AuCrO$_{2}$ (R$\bar{3}$m), (11$\bar{2}$0) face, 7.6 Å film
functional: DFT-PBE
average distance from each atom to its closest neighbor: 1.986 Å
slab thickness d between the centres of the outermost atoms: 5.965 Å
separation of the closest pair of atoms: 1.908 Å

Fe$_{2}$PtPd (Cmmm)
functional: DFT (LDA)
DOS near E$_{F}$ (about ±0.4 eV): 0.788 states/eV per atom
spin polarisation near the Fermi level: -44.91 %
largest atomic spin magnetic moment: 2.815 μB